Simulation summary

rev-vdW-DF2 predicts that the loss of one H atom from adsorbed CH3C(C)CHC(CH2)CH2 to the Ru(10-15) surface, leaving CH3C(C)CC(CH2)CH2* and H* has a C-H distance in the transition state (breaking bond) of 1.64 Å, a magnitude of the transition state's imaginary frequency (rigid slab) of 846 cm-1, a net Bader charge on the adsorbate in the transition state of -1.19 e and a zero-point correction to the forward barrier of -0.19 eV.
rev-vdW-DF2 gives the loss of one H atom from adsorbed CH2CHCHCHO to the Rh(111) surface, leaving CH2CHCHCO* and H* a C-H distance in the transition state (breaking bond) of 1.49 Å, a magnitude of the transition state's imaginary frequency (rigid slab) of 685 cm-1, a net Bader charge on the adsorbate in the transition state of -0.43 e and a zero-point correction to the forward barrier of -0.13 eV.
rev-vdW-DF2 gives the loss of one H atom from adsorbed CH3CH2CH to the Mo(110) surface, leaving CH3CH2C* and H* a C-H distance in the transition state (breaking bond) of 1.48 Å, a magnitude of the transition state's imaginary frequency (rigid slab) of 811 cm-1, a net Bader charge on the adsorbate in the transition state of -0.91 e and a zero-point correction to the forward barrier of -0.08 eV.
rev-vdW-DF2 gives the reaction W((CH3)3CN)2(N(CH3)2)2* + O* → W((CH3)3CN)2(CH3NCH2)(N(CH3)2)* + OH* on W(110) a C-H distance in the transition state (breaking bond) of 1.52 Å, a H-O distance in the transition state (forming bond) of 1.21 Å, a magnitude of the transition state's imaginary frequency (rigid slab) of 1253 cm-1, a net Bader charge on the adsorbate in the transition state of -2.53 e and a zero-point correction to the forward barrier of -0.13 eV.
rev-vdW-DF2 predicts that *CH3NC(CH3)NCH2O + *O → *CH3NC(CH3)NCHO + *OH on Cu(111) has a C-H distance in the transition state (breaking bond) of 1.32 Å, a H-O distance in the transition state (forming bond) of 1.33 Å, a magnitude of the transition state's imaginary frequency (rigid slab) of 1479 cm-1, a net Bader charge on the adsorbate in the transition state of -1.62 e and a zero-point correction to the forward barrier of -0.15 eV.
rev-vdW-DF2 predicts that the reaction Co(Cp)* → Co(cyclo[CCHCHCHCH])* + H* on Co(0001) has a C-H distance in the transition state (breaking bond) of 1.68 Å, a magnitude of the transition state's imaginary frequency (rigid slab) of 836 cm-1, a net Bader charge on the adsorbate in the transition state of -0.42 e and a zero-point correction to the forward barrier of -0.25 eV.
rev-vdW-DF2 predicts that the Ni(111) surface step *Ni(acac)2 + *O → *Ni(CH3C(O)CHC(CH2)O)(acac) + *OH (acac: acetylacetonate) (remark: the barrier may be too low, as DFT didn't follow the whole path) has a C-H distance in the transition state (breaking bond) of 1.48 Å, a H-O distance in the transition state (forming bond) of 1.14 Å, a magnitude of the transition state's imaginary frequency (rigid slab) of 892 cm-1, a net Bader charge on the adsorbate in the transition state of -1.62 e and a zero-point correction to the forward barrier of -0.15 eV.
rev-vdW-DF2 predicts that the loss of one H atom from adsorbed CH3CHCH to the Ir(111) surface, leaving CH3CCH* and H* has a C-H distance in the transition state (breaking bond) of 1.34 Å, a magnitude of the transition state's imaginary frequency (rigid slab) of 187 cm-1, a net Bader charge on the adsorbate in the transition state of -0.18 e and a zero-point correction to the forward barrier of -0.10 eV.
rev-vdW-DF2 predicts that the reaction cyclo[CH2CH2CH2CHCHCH]* → chd* + H* on Al-terminated RuAl(100) (chd: 1,3-cyclohexadiene) has a C-H distance in the transition state (breaking bond) of 1.51 Å, a magnitude of the transition state's imaginary frequency (rigid slab) of 1264 cm-1, a net Bader charge on the adsorbate in the transition state of -1.39 e and a zero-point correction to the forward barrier of -0.17 eV.
rev-vdW-DF2 gives C2H4(ads) → CH2CH(ads) + H(ads) on Si-terminated IrSi(011) (axes b < a < c) a C-H distance in the transition state (breaking bond) of 1.67 Å, a magnitude of the transition state's imaginary frequency (rigid slab) of 720 cm-1, a net Bader charge on the adsorbate in the transition state of -0.76 e and a zero-point correction to the forward barrier of -0.14 eV.
rev-vdW-DF2 gives the reaction C2H5* → C2H4* + H* on N/Ti-terminated TiN(100) a C-H distance in the transition state (breaking bond) of 1.85 Å, a magnitude of the transition state's imaginary frequency (rigid slab) of 504 cm-1, a net Bader charge on the adsorbate in the transition state of -0.51 e and a zero-point correction to the forward barrier of -0.14 eV.
rev-vdW-DF2 gives the reaction CHNH* → CNH* + H* on Al/Sc-terminated Al3Sc(111) a C-H distance in the transition state (breaking bond) of 1.76 Å, a magnitude of the transition state's imaginary frequency (rigid slab) of 721 cm-1, a net Bader charge on the adsorbate in the transition state of -2.01 e and a zero-point correction to the forward barrier of -0.19 eV.
rev-vdW-DF2 predicts that the reaction Ti(N(CH3)2)2Cl2* → Ti(CH3NCH2)(N(CH3)2)Cl2* + H* on Al-terminated Al3Ti(110) has a C-H distance in the transition state (breaking bond) of 1.63 Å, a magnitude of the transition state's imaginary frequency (rigid slab) of 1303 cm-1, a net Bader charge on the adsorbate in the transition state of -2.45 e and a zero-point correction to the forward barrier of -0.21 eV.
rev-vdW-DF2 predicts that the surface reaction CH* → C* + H* over the Si-terminated (110) plane of Mo5Si3 has a C-H distance in the transition state (breaking bond) of 1.70 Å, a magnitude of the transition state's imaginary frequency (rigid slab) of 960 cm-1, a net Bader charge on the adsorbate in the transition state of -1.51 e and a zero-point correction to the forward barrier of -0.12 eV.
rev-vdW-DF2 predicts that CH3CH(CH2)NC(CH3)N* → CH3C(N)NCH(CH2)CH2* + H* on Al/Co-terminated CoAl(110) has a C-H distance in the transition state (breaking bond) of 1.52 Å, a magnitude of the transition state's imaginary frequency (rigid slab) of 872 cm-1, a net Bader charge on the adsorbate in the transition state of -2.26 e and a zero-point correction to the forward barrier of -0.18 eV.
rev-vdW-DF2 predicts that the reaction CH2CCHC* → CH2CCC* + H* on Sc/Si-terminated ScSi(010) (axes c < a < b) has a C-H distance in the transition state (breaking bond) of 1.56 Å, a magnitude of the transition state's imaginary frequency (rigid slab) of 828 cm-1, a net Bader charge on the adsorbate in the transition state of -2.66 e and a zero-point correction to the forward barrier of -0.16 eV.
rev-vdW-DF2 gives the splitting of adsorbed CH3CHCH into adsorbed CH3CCH and one hydrogen adatom on the nitrogen-terminated (10-11) plane of epsilon-phase TaN a C-H distance in the transition state (breaking bond) of 1.70 Å, a magnitude of the transition state's imaginary frequency (rigid slab) of 554 cm-1, a net Bader charge on the adsorbate in the transition state of -1.25 e and a zero-point correction to the forward barrier of -0.10 eV.